Calculated properties

With r²SCAN+rVV10 with HSE06 band edges, we obtain for NaInS2 (10-14) covered by Ag2ZnSnS4 (001) a valence offset (film less substrate) of 0.895 eV and a conduction offset (film less substrate) of -0.584 eV.

With r²SCAN+rVV10, we obtain for AlInN2 (010) [wurtzite (10-10)] covered by Ba4As2O (001) a work of separation of 1.96 J/m², a shortest distance across of 2.51 Å and an interface dipole of -1.80 eV.

With r²SCAN+rVV10 with HSE06 band edges, we obtain for R-3m LiRhO2(0001) on C2/c BiVO4(11-1) a valence offset (film less substrate) of 1.25 eV and a conduction offset (film less substrate) of 1.49 eV.

Calculations on KHgF3 (100) covered by Al (100) with r²SCAN+rVV10 (remark: this method failed a lab check: work of separation) yield a work of separation of 3.36 J/m².